DFT results

## monoclinic HfO2 [P21/c], interstitial Fe, charge +2, spin 2, about Ci symmetry, nucleus: O with 1 Fe at 1.98 Å and 3 Hf at 2.11 to 2.21 Å, 1.98 Å from the atom with the most spin, mean of 2 alike
r²SCAN on HSE06 geometries results
quadrupolar coupling constant χ of oxygen-17: -1.51 MHz
integrated spin magnetization in the atom's Voronoi volume: 0.091 electrons

## monoclinic ZrO2 [P21/c], Ge incorporated on the Zr sublattice, charge +1, spin 1/2, about C1 symmetry, nucleus: O with 4 Zr at 2.15 to 2.29 Å, 2.53 Å from the atom with the most spin
HSE06 hybrid DFT results
remark: the sign means little, as η is near 1
quadrupolar coupling constant χ of oxygen-17: -0.59 MHz
η: 0.96

## alpha-Al2O3, Si incorporated on the Al sublattice, charge 0, spin 1/2, about C3 symmetry, nucleus: O with 1 Si at 1.73 Å and 3 Al at 1.88 to 2.10 Å, 1.73 Å from the atom with the most spin, mean of 3 alike
PBEsol on HSE06 geometries results
remark: this charge is never the stable one; the sign means little, as η is near 1
quadrupolar coupling constant χ of oxygen-17: -2.85 MHz

## α-quartz SiO2 [P3221], C on O's site next to Ga on Si's site, charge -1, spin 1, about C1 symmetry, nucleus: O with 2 Si at 1.61 to 1.62 Å, 2.81 Å from the atom with the most spin
r²SCAN on HSE06 geometries results
quadrupolar coupling constant χ of oxygen-17: -5.00 MHz
integrated spin magnetization in the atom's Voronoi volume: 0.037 electrons

## rutile TiO2, vacancy on the O sublattice, charge +1, spin 1/2, about Cs symmetry, nucleus: O with 3 Ti at 1.87 to 1.99 Å, 1.99 Å from the atom with the most spin
r²SCAN on HSE06 geometries results
remark: the defect's images may have set the spin's place; its structure isn't quite that of the measured centre; the sign means little, as η is near 1
quadrupolar coupling constant χ of oxygen-17: 1.01 MHz

## ordered Hf0.5Zr0.5O2 [Pc], Ga incorporated on the Hf sublattice, polar orthorhombic phase, Hf and Zr in alternate (001) planes, charge -2, spin 1/2, about C1 symmetry, nucleus: O with 2 Zr at 2.06 to 2.16 Å and 1 Hf at 2.09 Å, 2.67 Å from the atom with the most spin
HSE06 hybrid DFT results
remark: this charge is never the stable one; the sign means little, as η is near 1
quadrupolar coupling constant χ of oxygen-17: -1.34 MHz
η: 0.97

## wurtzite ZnO [P63mc], C on O's site, charge -1, spin 1/2, about C1 symmetry, nucleus: O with 4 Zn at 1.95 to 2.03 Å, 3.22 Å from the atom with the most spin
r²SCAN on HSE06 geometries results
quadrupolar coupling constant χ of oxygen-17: 0.49 MHz
integrated spin magnetization in the atom's Voronoi volume: 0.029 electrons

## InGaZnO4 [P2/m], Fe incorporated on the Ga sublattice, Ga and Zn ordered in rows, charge 0, spin 5/2, about Cs symmetry, nucleus: O with 1 Ga at 1.87 Å, 2 Zn at 1.98 Å and 1 Fe at 2.17 Å, 2.17 Å from the atom with the most spin
PBEsol on HSE06 geometries results
remark: the sign means little, as η is near 1
quadrupolar coupling constant χ of oxygen-17: -2.46 MHz

## HfSiO4 [I41/amd], Ge incorporated on the Hf sublattice, charge -1, spin 1/2, about C2v symmetry, nucleus: O with 1 Si at 1.63 Å, 1 Ge at 2.07 Å and 1 Hf at 2.23 Å, 2.07 Å from the atom with the most spin, mean of 2 alike
HSE06 hybrid DFT results
remark: this charge is never the stable one; the sign means little, as η is near 1
quadrupolar coupling constant χ of oxygen-17: 4.07 MHz
η: 0.90

## β-Ga2O3, Fe incorporated on the Ga sublattice, charge 0, spin 5/2, on the Ga site with 6 O at a mean 2.00 Å, about Cs symmetry, nucleus: O with 2 Ga at 1.83 to 1.95 Å and 1 Fe at 1.96 Å, 1.96 Å from the atom with the most spin, mean of 2 alike
r²SCAN on HSE06 geometries results
quadrupolar coupling constant χ of oxygen-17: 4.12 MHz
integrated spin magnetization in the atom's Voronoi volume: 0.155 electrons

## alpha-quartz GeO2, F incorporated on the O sublattice, charge 0, spin 1/2, about C1 symmetry, nucleus: O with 2 Ge at 1.73 to 1.78 Å, 1.78 Å from the atom with the most spin
r²SCAN on HSE06 geometries results
remark: this charge is never the stable one
quadrupolar coupling constant χ of oxygen-17: -7.30 MHz
integrated spin magnetization in the atom's Voronoi volume: 0.085 electrons

## B1 MgO, C incorporated on the O sublattice, charge -1, spin 1/2, about D3d symmetry, nucleus: O with 6 Mg at 2.07 to 2.17 Å, 3.02 Å from the atom with the most spin, mean of 6 alike
r²SCAN on HSE06 geometries results
quadrupolar coupling constant χ of oxygen-17: 0.27 MHz
integrated spin magnetization in the atom's Voronoi volume: 0.024 electrons

## Si2N2O [Cmc21], interstitial H, charge 0, spin 1/2, about Cs symmetry, nucleus: O with 2 Si at 1.62 to 1.63 Å, 2.81 Å from the atom with the most spin
r²SCAN on HSE06 geometries results
remark: this charge is never the stable one
quadrupolar coupling constant χ of oxygen-17: -5.16 MHz
integrated spin magnetization in the atom's Voronoi volume: 0.005 electrons

## c-In2O3, Ga–vacancy defect pair (Ga_In–V_In), charge 0, spin 1/2, on the In site with 6 O at a mean 2.19 Å and the In site with 6 O at a mean 2.19 Å, about C1 symmetry, nucleus: O with 1 O at 1.31 Å and 2 In at 2.44 to 2.47 Å, 1.31 Å from the atom with the most spin
r²SCAN on HSE06 geometries results
remark: the sign means little, as η is near 1
quadrupolar coupling constant χ of oxygen-17: -14.0 MHz